Simulation summary

With r2SCAN, we obtain for the monoclinic AgCO₂(011) surface (space group P2₁/c) (remark: perhaps lowered by a distortion) a γ_surf of 0.54 J m⁻².
Calculations on the (100) surface of Co2SiP (space group P21/c) (no spin) with r2SCAN yield a γ_surf of 2.24 J m⁻².
Calculations on the monoclinic Hf₂N₃H₂(110) surface (space group C2/m) with r2SCAN+D4 yield a γ_surf of 0.90 J m⁻².
With r2SCAN, we obtain for the (112) surface of tetragonal Cu₂Au₅In intermetallic (space group I4/mmm) a γ_surf of 0.94 J m⁻².